Simulation summary

compound & symmetry & system & theory & remark & result \\
\hline
3C-SiC & F-43m, cubic & nearest-neighbor B$_{\mathrm{Si}}$–B$_{\mathrm{Si}}$ pair, 3C polytype, charge 0, Cs symmetry, local vibrational mode: the 4th highest of 4, mostly of atoms other than the defect's B and B, in a phonon gap & r2SCAN & its lab check passed, but had no case like this & harmonic vibrational frequency 685 cm^-1; ω$_{harm}$ (¹¹B → ¹⁰B at both defect B atoms) 688 cm^-1 \\
AlN & F-43m, cubic & Zn substituting for Al at an intrinsic stacking fault (ISF) on (111), charge state -1, relative to its bulk site on the lower-energy side of the polar fault & HSE06 on r2SCAN geometries (VASP) & not checked against measurements; uncertain by about 0.02 eV from the potential step across the fault & site energy at 0.3 Å from the fault center toward the cation face (hexagonal stacking) 0.371 eV; relative energy of the site in a hexagonally stacked layer 2.2 Å from the fault centre towards the anion-terminated face 0.087 eV; segregation energy E$_{seg}$ (negative if favorable) in locally cubic stacking, 4.7 Å from the fault center on the anion-face side -0.013 eV \\
clean Pt(111) & - & ordered monolayer of the phosphonic acid C10H6F17O3P (R-PO(OH)2 → RPO3H* + ½ H2, R = 1H,1H,2H,2H-perfluorodecyl), molecular coverage 3 nm⁻², 1 per periodic cell & BEEF-vdW on rev-vdW-DF2 geometries & not checked against measurements & reaction energy per molecule relative to the uncoated surface and gas-phase molecules (negative = favorable) -1.12 eV; Φ$_{bare}$ 5.92 eV \\
alpha-Al$_2$O$_3$ & - & nearest-neighbor C$_{\mathrm{O}}$–Y$_{\mathrm{Al}}$ pair, global-minimum configuration found for each charge state & HSE06 & the supercell may bias an open shell's anisotropy; not checked against measurements & defect level E(0/-1) − E$_v$, hydrostatic strain with ΔV/V₀ = -1.5% 3.983 eV; defect level E(0/-1) − E$_v$, hydrostatic strain with ΔV/V₀ = +1.5% 3.886 eV; Fermi level above E$_V$ at which the stable charge state changes between 0 and -1, with -2% biaxial strain in the (001) plane 4.017 eV; Fermi level above E$_V$ at which the stable charge state changes between 0 and -1, with +2% biaxial strain in the (001) plane 3.647 eV; defect level E(0/-1) − E$_v$ in the most stable orientation, uniaxially stressed along [100] to -1% strain 3.966 eV; defect level E(0/-1) − E$_v$ in the most stable orientation, uniaxially stressed along [100] to +1% strain 3.904 eV \\
amorphous ternary oxide containing gallium and zinc in a mole ratio of 2 to 1 & - & O atom (bonded to 1 Ga and 2 Zn; 2.82 Å from the defect) at an O vacancy (charge +2; the missing O was bonded to 2 Ga and 1 Zn; nearest metals Ga at 1.8 Å, Zn at 2.3 Å, Ga at 2.4 Å, Ga at 3.1 Å and Ga at 3.1 Å) & r2SCAN & such values missed their lab check; a learned potential made the glass & ¹⁷O QCC (C_Q) 4.37 MHz; quadrupolar asymmetry parameter η$_Q$ 0.64 \\
β-Si$_3$N$_4$ & - & nearest-neighbor C$_{\mathrm{Si}}$–Hf$_{\mathrm{Si}}$ pair, charge -3, spin 1/2, about C1 symmetry, nucleus: Si with 4 N at 1.77 to 1.91 Å and 1 C at 1.93 Å, 1.93 Å from the atom with the most spin & r2SCAN on HSE06 geometries & - & atomic spin population (Voronoi partitioning) 0.009 electrons \\
amorphous In-Ga-Zn-O (In:Ga:Zn = 10:1:1) & - & O atom (bonded to 3 In; to 3 In and 1 Ga without the defect; 2.55 Å from the defect) at interstitial H (charge +1; as a hydroxyl; nearest metals Ga at 2.4 Å, In at 2.6 Å, In at 2.8 Å, In at 2.9 Å and Zn at 3.2 Å) & r2SCAN & not checked against measurements; a learned potential made the glass; includes a lasting rearrangement of the glass; without the cell's charged background, about 0.2 eV higher per unit of positive charge; with the core hole its sign may differ & initial-state O 1s core-level shift (CLS) from the mean O binding energy in the defect-free film -0.58 eV; O 1s binding energy shift without final-state effects, relative to the same atom in the absence of the defect -0.83 eV \\
P-3m1 hexagonal La$_2$O$_3$ (0001) film, free-standing, 6 cation layers & - & indexed on a 3.9 × 3.9 × 6.1 Å cell, 2×2 cell, bare, doped with 2 N for O and 1 O vacancy per 53 Å² cell, dopants in the outermost cation layer & r2SCAN+rVV10 & not checked against measurements & ΔE$_{sol}$ (reactant NH$_3$, product H$_2$O) 3.726 eV per N; doping-induced change in the vacuum level difference (dopant-side surface minus opposite surface) -0.27 eV \\
melt-quenched amorphous InGaZnO$_4$ (quench rate 3 K/ps) & - & O atom (bonded to 1 In and 3 Zn; 2.48 Å from the defect) at an O vacancy holding one H (charge -1; as H on metal; the missing O was bonded to 2 In and 2 Zn; nearest metals In at 1.7 Å, Zn at 1.9 Å, In at 2.1 Å, Zn at 2.4 Å and Ga at 3.4 Å) & LAK on r2SCAN geometries & such values missed their lab check; a learned potential made the glass; it may ionize in a larger cell; metals trap two of the electrons, and in HSE06 such forms are almost never as stable as charge +1 & ¹⁷O QCC (C_Q) -3.28 MHz \\
interstitially incorporated C close to where the Al$_2$O$_3$ film meets the 4H-SiC(0001) substrate & - & 2.8 Å into the amorphous Al2O3 from interface 1, the Si face, (0001), of 4H-SiC against Al2O3, bonded to 1 Al + 2 O at charge +2, bonded to 2 Al + 1 H + 1 O at charge -2 & HSE06 & one site in one model; its rebonding leaves an atom further out short of a bond; the defect moves or rebonds away from this site; this method missed its lab check & ε(0/-1) − E$_{VBM}$, 4H-SiC 1.87 eV; ε(0/-1) relative to the conduction band minimum of 4H-SiC, measured downward 1.27 eV; thermodynamic charge-state transition energy (0/-1) measured from the valence band top of amorphous Al$_2$O$_3$ 3.74 eV; E$_{CBM}$(a-Al$_2$O$_3$) − ε(0/-1) 1.69 eV \\
periclase (MgO) & - & point defect Cu$_{\mathrm{Mg}}$, charge -1, atom: O with 5 Mg at 2.00 to 2.08 Å and 1 Cu at 2.23 Å, 2.2 Å from the defect & PBEsol ΔSCF on r2SCAN geometries & such values missed their lab check & O 1s XPS chemical shift relative to the defect-free host -0.81 eV \\
reaction Ir(acac)(CO)2* + O* → Ir(CO)2* + CH3C(O)2CHC(CH3)O* on Ir(111) precovered with 5.0 O per nm² & - & 1.61 nm² cell, acac: acetylacetonate & rev-vdW-DF2 & this method missed its lab check on clean surfaces' barriers; the barrier may be too high, as the path starts above the reactants' lowest state; the clean surface's value is doubtful; only an estimate, as no saddle converged; the clean surface's cell may differ in width; it binds differently on the clean surface & transition-state energy relative to that on the clean surface, both referenced to the gas phase 0.75 eV \\
amorphous In-Ga-Zn-O (In:Ga:Zn = 2:3:1) & - & O atom (neighbours Ga at 1.82 Å (which has 4 O), Ga at 1.85 Å (5 O), In at 2.22 Å (6 O)), pristine structure from quench run 3, 1 eV line broadening, absolute energy scale set by the measured peak of ZnO & r2SCAN with half a core hole & such values missed their lab check; a learned potential made the glass & oxygen K-edge XAS onset (0.25 Mb cross-section threshold) 532.52 eV; centre of gravity of the oxygen K-edge X-ray absorption spectrum over 528–548 eV 539.12 eV; O K-edge absorption peak energy (single peak) 537.1 eV \\
monoclinic HfO$_2$ & - & nearest-neighbor Vac$_{\mathrm{O}}$–H$_{\mathrm{i}}$ pair, 3-fold Hf-coordinated O site, mean distance 2.08 Å, total magnetic moment 1 μB for q = +2 and 0 μB for q = +1, metastable configuration for q = +2 & DD-r2SCAN & one charge is never the lowest (negative U); the pair isn't bound at some charges; the host also self-traps holes; such values missed their lab check & vertical optical transition energy for hole ionization at q = +2 1.87 eV \\
Al-doped polar orthorhombic HfO$_2$ (Pca2₁) with Al on 12.5% of cation sites and charge-compensating vacancies on 3.12% of O sites & - & (001)-oriented film at -2% epitaxial strain, biaxial, one Hf$_{28}$Al$_4$O$_{62}$ special quasirandom structure, uniform switching through the Pbcm phase, oxygen ions passing through the cation planes & r2SCAN+rVV10 & a more distorted form of the stress-free polar phase is lower & volume per cation at the transition state 31.10 Å3; computed VBM–CBM gap (at the transition state) 3.61 eV \\
an O vacancy near the interface of HfO2/SiO2 on Si(001) (model 2) & - & 2.4 Å into the amorphous SiO2 from interface 3, the second interface of SiO2 with HfO2, at a site bonded to 2 Si & TASK & one site in one model; shallow levels aren't counted & stable charge state throughout the Si band gap 0.00 e \\
chlorine-on-oxygen substitutional defect in amorphous indium-gallium-zinc oxide (In:Ga:Zn molar ratio of 3:2:1) & - & averaged over sites & HSE06 (relaxed in HSE06) & a learned potential made the glass; not checked against measurements; some of the neutral vacancies are shallow in r2SCAN, and may ionise in a larger cell & Fermi level, counted upwards from the conduction band minimum, at which the ion takes two electrons and parts into a neutral O vacancy and a distant ion (charge +1) 0.63 eV \\
NbSi$_2$ & P6$_2$22, hexagonal & C40 crystal, shear plane (0001), shear direction [-12-10], cell otherwise free to relax & r2SCAN & this method missed its lab check & ideal shear strength τ$_{max}$ (first peak of true stress vs. strain) 23.2 GPa; theoretical shear strength normalised by the shear modulus 0.159 \\
low quartz (SiO$_2$) & - & nearest-neighbor Sn$_{\mathrm{Si}}$–Li$_{\mathrm{i}}$ pair, charge 0, spin 1/2, about C1 symmetry, nucleus: O with 1 Si at 1.59 Å and 1 Sn at 1.96 Å, 1.96 Å from the atom with the most spin & r2SCAN on HSE06 geometries & - & nuclear quadrupole coupling constant of ¹⁷O -4.12 MHz; atomic spin population (Voronoi partitioning) 0.102 electrons \\
bare rutile TiO2(110) & - & ordered monolayer of the phosphonic acid C12H11O3P (R-PO(OH)2 → RPO3H* + H*, R = biphenyl-4-yl, H* on a surface anion), 5.23 molecules per nm², 2 per cell & BEEF-vdW on rev-vdW-DF2 geometries & this kind of calculation missed its lab check; sensitive to the slab's thickness; such changes were mostly too negative; not every molecule is bonded to the surface; protons moved, so the layer isn't quite the equation's product & Φ$_{coated}$ − Φ$_{uncoated}$ (step in E$_{vac}$ at zero band bending) -1.74 eV \\
surface reaction CHCHCCHCHCHCO_ads → CHCHCCHCHCHC_ads + O_ads on single-crystal Rh(100) & - & - & harmonic transition-state theory on rev-vdW-DF2 & this method missed its lab check on barriers & 200 °C forward rate constant, log10(k/s⁻¹) -2.6; 300 °C forward rate constant, log10(k/s⁻¹) 0.1; 400 °C forward rate constant, log10(k/s⁻¹) 2.0; log10 of the site-normalized backward rate constant in s⁻¹ at unit coverages, 300 °C 1.5 \\
gaseous HfF(NMe2)3 & - & name: tris(dimethylamido)fluorohafnium & G0W0@ωB97X-D3(BJ)//ωB97X-D3(BJ) & not checked against measurements & ionization energy of occupied level 7, counted from the highest, degenerate levels grouped 13.9 eV; ionization energy of occupied level 8, counted from the highest, degenerate levels grouped 14.1 eV; ionization energy of occupied level 9, counted from the highest, degenerate levels grouped 15.1 eV; ionization energy of occupied level 10, counted from the highest, degenerate levels grouped 15.5 eV; ionization energy of occupied level 11, counted from the highest, degenerate levels grouped 16.0 eV; ionization energy of occupied level 12, counted from the highest, degenerate levels grouped 19.9 eV \\
AlCl3 adsorbed on Al/Ir-terminated IrAl(110) precovered with 2.9 CH2CHCH2 per nm² & - & 1.02 nm² cell & RPBE//rev-vdW-DF2 & the same calculation in rev-vdW-DF2 missed its lab check on clean surfaces & binding energy to the surface (negative if bound) -1.00 eV; coverage-induced change in adsorption energy from the clean surface (positive if weaker) 0.08 eV \\
amorphous In-Ga-Zn-O (In:Ga:Zn = 5:1:6) & - & O atom (bonded to 3 In; 3.16 Å from the defect) at an O vacancy holding one H (charge +1; as H on metal; the missing O was bonded to 2 In and 2 Zn; nearest metals Zn at 2.0 Å, In at 2.1 Å, In at 2.1 Å, Ga at 3.7 Å and Ga at 3.7 Å) & LAK on r2SCAN geometries & such values missed their lab check; a learned potential made the glass; includes a lasting rearrangement of the glass & ¹⁷O QCC (C_Q) 4.05 MHz \\
amorphous ternary oxide containing gallium and zinc in a mole ratio of 1 to 1 & - & Zn atom (bonded to 4 O; 2.90 Å from the defect) at interstitial H (charge -1; as H on metal; nearest metals Zn at 1.7 Å, Ga at 1.8 Å, Zn at 2.6 Å, Ga at 2.7 Å and Zn at 2.7 Å) & HSE06 on r2SCAN geometries & such values missed their lab check; a learned potential made the glass; usually not the lowest form at this charge & C_Q (e²qQ/h) of ⁶⁷Zn 26.9 MHz \\
zinc-blende GaP & F-43m, cubic & nearest-neighbor Si$_{\mathrm{Ga}}$–Si$_{\mathrm{Ga}}$ pair, charge +1, C2v symmetry, local vibrational mode: the 4th highest of 6, shared by the defect's Si and Si & r2SCAN & a nearby empty level may soften the modes too much & harmonic vibrational frequency 438 cm^-1; harmonic frequency with ³⁰Si replacing ²⁸Si at both Si sites of the defect 431 cm^-1 \\
bixbyite In$_2$O$_3$ & - & nearest-neighbor Zr$_{\mathrm{In}}$–F$_{\mathrm{i}}$ pair, charge +1, spin 1/2, on the In site with 6 O at a mean 2.19 Å, about C1 symmetry, nucleus: In with 6 O at 2.09 to 2.23 Å, 2.13 Å from the atom with the most spin & HSE06 & a lower, rearranged state exists & C$_Q$(¹¹⁵In) 138 MHz; electric field gradient asymmetry parameter 0.59; atomic spin population (Voronoi partitioning) -0.005 electrons; N$_s$↑ − N$_s$↓ in the atom's PAW sphere -0.004 electrons; atomic p spin population ρ$_p$ (PAW sphere) -0.007 electrons \\
gaseous AlH(NiPr2) & - & name: (diisopropylamido)hydridoaluminium & binary-encounter-Bethe (BEB) theory on G0W0 levels//ωB97X-D3(BJ) & not checked against measurements & total cross section for ionization by electron impact at 8 eV 0.0845 Å²; total cross section for ionization by electron impact at 10 eV 0.768 Å²; total cross section for ionization by electron impact at 12 eV 1.58 Å²; total cross section for ionization by electron impact at 15 eV 4.17 Å²; total cross section for ionization by electron impact at 20 eV 9.73 Å²; total cross section for ionization by electron impact at 30 eV 17.4 Å² \\
TiN & Fm-3m, cubic & point defect Be$_{\mathrm{Ti}}$ & r2SCAN & not checked against measurements & dissolution energy of Be with elemental bulk Be and Ti as reference states 2.64 eV \\
HfC & Fm-3m, cubic & bound F–vacancy pair, with the vacancy on the Hf site,, 5 Hf and 1 C around the F atom, C of the host moved out of lattice position & PBEsol on rescaled r2SCAN geometries & not checked against measurements; the lone vacancy reconstructs, with host C displaced off the lattice sites & interstitial F–vacancy binding energy without zero-point correction (positive = attractive) 5.23 eV; F–vacancy binding energy (relative to interstitial F, positive for attraction, with r2SCAN ZPE correction) 5.24 eV \\
perovskite SrZrO$_3$:Hf (2 Hf_Zr per 8 f.u.) & - & one stress-free SQS supercell, P21/m symmetry, a$_{pc}$ ≤ b$_{pc}$ ≤ c$_{pc}$ & PBEsol on r2SCAN+rVV10 geometries & this method missed its lab check & optical dielectric constant ε$_{opt}$ (E ∥ a) 4.59; optical dielectric constant along the b axis 4.62; ε$_∞$ along c 4.62 \\
Pb/InP(110) (single adatom, bare surface) & - & - & r2SCAN+rVV10 & - & closest P separation at the diffusion saddle point (lowest-barrier hop) 2.78 Å; adatom height at the transition state of the easiest hop, relative to the clean surface's outermost atom 1.60 Å; Bader charge at the transition state for the most favourable hop 0.44 e; absolute Hirshfeld spin moment of the adatom at the saddle point of the easiest hop 0.02 μ_B \\